| Crystal | System | Method | Remark | Result |
|---|---|---|---|---|
| H–Si(100)(2×1) with one Si–H bond per dimer atom | band of the symmetric C-H stretch of CH3 bonded to Si (3 modes per cell) at the reacting site after the step Si-H* + SiMe3Cl → Si-SiMe3* + HCl, simulation cell of 1.2 nm² | r2SCAN+rVV10 | not checked against measurements; this method's intensities are noisy on Si and Ge, and weak ones by twofold or more; the product may have lower forms | absolute IR intensity A per cell (E-field perpendicular to the surface) 8.9 km/mol |
| isolated neutral Cr–Y atom pair | lowest electronic state identified | scalar-relativistic r2SCAN | - | HOMO eigenvalue at an interatomic distance of 1.2 Å -3.45 eV; HOMO eigenvalue at an interatomic distance of 1.3 Å -2.80 eV; HOMO eigenvalue at an interatomic distance of 1.4 Å -2.37 eV; HOMO eigenvalue at an interatomic distance of 1.5 Å -2.11 eV; HOMO eigenvalue at an interatomic distance of 1.6 Å -3.12 eV; HOMO eigenvalue at an interatomic distance of 1.8 Å -3.66 eV |
| one Kr atom on free-standing graphene with a ten-atom hole (two fused rings) whose 8 rim atoms each carry one H | - | r2SCAN+rVV10 | r2SCAN+rVV10 missed its lab check on the few such cases measured | E$_{TS}$ − E$_{sheet}$ − E$_{gas}$ for permeation 0.43 eV; physisorption energy (negative if bound) -0.148 eV; permeation barrier from the physisorbed state 0.57 eV |
| gaseous Sb(OH)3 | name: trihydroxoantimony | B2GP-PLYP-D3(BJ)//ωB97X-D3(BJ) | not checked against measurements | IE_v 10.49 eV; ionization energy (adiabatic) 9.76 eV; EA_adiab 0.15 eV; VDE (anion) 1.83 eV |
| a-InGaZnO$_{4}$ obtained at a quenching rate of 3 K ps⁻¹ | In atom (with a share of the trapped electrons; neighbours O at 2.11, 2.12, 2.22 and 2.41 Å; nearest metal In at 2.88 Å; 4.34 Å from the defect) at interstitial H (charge -1; as a hydroxyl; nearest metals Ga at 2.5 Å, Zn at 2.5 Å, In at 2.6 Å, In at 2.6 Å and Zn at 3.3 Å) | LAK ΔSCF on r2SCAN geometries | not checked against measurements; a learned potential made the glass; it may ionize in a larger cell; metals trap two of the electrons, and in HSE06 such forms are almost never as stable as charge +1; without the cell's charged background, about 0.2 eV higher per unit of positive charge | In 3d core-level binding energy shift relative to the In average in the defect-free film -0.93 eV |
| Al-terminated θ-CuAl2(110) with one adsorbed Si atom per cell | cut with its top layer 1.35 Å above the next (Al) layer, termination variant 1, 163 Å² surface cell | r2SCAN + Boltzmann transport | this method missed its lab check on pure metals | diffuse scattering fraction 1 - p (0 for specular scattering) 0.575; current-direction-averaged slope of film resistivity versus inverse thickness per surface, thick-film limit 7.52 μΩ cm nm; thickness-normalized surface resistivity contribution, Δρ·t per surface, thick film, [001] current direction 6.99 μΩ cm nm; thickness-normalized surface resistivity contribution, Δρ·t per surface, thick film, [1-10] current direction 8.06 μΩ cm nm; diffuse surface scattering cross section per defect 30.7 Å²; Δ(ρt) relative to the clean surface, per defect per nm² 4.02 μΩ cm nm |
| amorphous InGaZnO_x (In/Ga/Zn molar ratio 3/2/1) | O atom (bonded to 3 In; 3.93 Å from the defect) at an O vacancy holding one H (charge -1; as H on metal; the missing O was bonded to 2 In and 1 Zn; nearest metals In at 2.0 Å, Zn at 2.3 Å, In at 2.5 Å, Ga at 2.8 Å and Ga at 3.4 Å) | r2SCAN | such values missed their lab check; a learned potential made the glass; it may ionize in a larger cell; metals trap two of the electrons, and in HSE06 such forms are almost never as stable as charge +1 | C_Q (e²qQ/h) of ¹⁷O 4.60 MHz; η$_{Q}$ 0.44 |
| gas-phase silyl group transfer between WF$_{6}$ and SiH$_{4}$ producing W(SiH$_{3}$)F$_{5}$ and HF | - | transition-state theory with Eckart tunneling on PBE0-D3(BJ)//ωB97X-D3(BJ) | not checked against measurements | log10 rate constant (cm3 molecule-1 s-1, 100 °C, high-P limit) -41.2; log10 rate constant (cm3 molecule-1 s-1, 200 °C, high-P limit) -35.1; log10 rate constant (cm3 molecule-1 s-1, 300 °C, high-P limit) -31.1; log10 rate constant (cm3 molecule-1 s-1, 400 °C, high-P limit) -28.2 |
| an isolated pair of neutral Fe and Ga atoms | lowest electronic state found, relative to the separate atoms | scalar-relativistic Hartree-Fock | not checked against measurements | energy relative to the separated atoms at R = 0.6 Å 679.2 eV; energy relative to the separated atoms at R = 0.7 Å 404.0 eV; energy relative to the separated atoms at R = 0.8 Å 252.9 eV; energy relative to the separated atoms at R = 0.9 Å 159.1 eV; energy relative to the separated atoms at R = 1 Å 100.6 eV; energy relative to the separated atoms at R = 1.1 Å 65.33 eV |
| OH on clean W(110) | molecular adsorption, coverage 0.88 nm⁻² | RPBE | - | shortest bond length between an O atom of the adsorbate and an W atom of the surface 2.15 angstrom |
| the gas-phase dissociative ionization e⁻ + SnF2I → SnF2 + I⁺ + 2 e⁻ | - | B2GP-PLYP-D3(BJ)//ωB97X-D3(BJ) | not checked against measurements | E$_{th}$ (thermochemical, 0 K) 10.79 eV |
| amorphous InGaZnO_x (In/Ga/Zn molar ratio 1/3/2) | O atom (bonded to 3 Ga; 2.70 Å from the defect) at interstitial H (charge +1; as a hydroxyl; nearest metals Ga at 2.5 Å, Zn at 2.7 Å, In at 2.8 Å, Ga at 3.4 Å and Ga at 3.4 Å) | HSE06 on r2SCAN geometries | such values missed their lab check; a learned potential made the glass | C_Q (e²qQ/h) of ¹⁷O 6.33 MHz |
| Sm-doped polar orthorhombic HfO$_{2}$ (Pca2₁) with Sm on 6.25% of cation sites and charge-compensating vacancies on 1.56% of O sites | zero external stress, one Hf$_{30}$Sm$_{2}$O$_{63}$ SQS supercell, one domain, index 1 for the long axis and 3 for the polar axis, pointing along P relative to fluorite | LDA | not checked against measurements | second-order elastic constant C44 90 GPa; second-order elastic constant C55 88 GPa; second-order elastic constant C66 125 GPa |
| polar Pca2_1 Hf$_{0.5}$Zr$_{0.5}$O$_{2}$(001) slab between the O faces of two RuO$_{2}$(100) electrodes shorted together | 8 cation planes thick, ordered alloy, rutile RuO2 strained to fit the film, abrupt single-domain model, polarization counted from cubic fluorite, polarized from bottom to top, with one O vacancy in the outermost layer at the top interface, one per 79 Å², neutral cell | PBEsol on r2SCAN+rVV10 geometries | not checked against measurements; an energy is sensitive to spin; the film became distorted at an interface | defect formation energy of the vacancy (chemical potential from O$_{2}$ at 0 K, no correction applied) 2.86 eV |
| hydroxylated monoclinic HfO2(-111), with 2.3 terminal OH and 2.3 bridging OH per nm² | band of the bend of OH bonded to two Hf (the 2nd highest in wavenumber of 5 such; 2 modes per cell) at the reacting site after the step O-H* + HfI4 → O-HfI3* + HI, 1.3 nm² cell | rev-vdW-DF2 | not checked against measurements; the product may have lower forms | absolute IR intensity A per cell (E-field perpendicular to the surface) 36 km/mol |
| Cl-covered Si$_{0.5}$Ge$_{0.5}$(001) 2×1 surface, epitaxially strained by −2.0% to match Si | reaction GeH4(g) + Cl* → H* + GeH3Cl(g) (exchange with a surface group; the two bonds swap partners) at a surface Si atom, surface supercell of 2.36 nm² | rev-vdW-DF2//r2SCAN+rVV10 | not checked against measurements; one random arrangement of the alloy | ΔE‡ (from the adsorbed state) 1.40 eV; ΔE‡ measured from the infinitely separated reactants 1.29 eV; reverse barrier from the adsorbed products 1.07 eV; overall energy barrier including desorption (largest rise from any state to a later one) 1.40 eV |